Computed values

| Formula | Space group | System | Functional | Remark | γ_surf [J/m²] |
|---|---|---|---|---|---|
| PtPdSe4 | P2_1/c, No. 14 | (010)-oriented surface, 11.8 Å thick layer | DFT (r2SCAN) | doubtful: it includes the strain energy of another functional's geometry | 0.64 |
| Ir2NiSi6 | Immm, No. 71 | (100)-oriented surface, 5.9 Å thick layer | RPBE | doubtful: it includes the strain energy of another functional's geometry | 1.29 |
| HfTiO4 | P2_1/m, No. 11 | (010)-oriented surface, 3.6 Å thick layer | SevenNet-l3i5 (machine-learned potential) | - | 0.48 |
| CrB-type ScSi | Cmcm | (001) surface, 5.5 Å film | DFT-PBE | doubtful: it includes the strain energy of another functional's geometry | 1.45 |
| FeCoNi | P3m1, No. 156 | (11-20)-oriented surface, 6.3 Å thick layer | r2SCAN+rVV10 | doubtful: it includes the strain energy of another functional's geometry | 2.68 |
| Mg2SSe | P3m1 | (11-20) surface, 10.3 Å film | DFT-PBE | - | 0.47 |
| GdS | Fm-3m, No. 225 | (110)-oriented surface, 5.9 Å thick layer | DFT-PBEsol | not the ground state | 1.22 |
| rock-salt HfN | Fm-3m, No. 225 | (001)-oriented surface, 11.3 Å thick layer | DFT (r2SCAN) | - | 1.63 |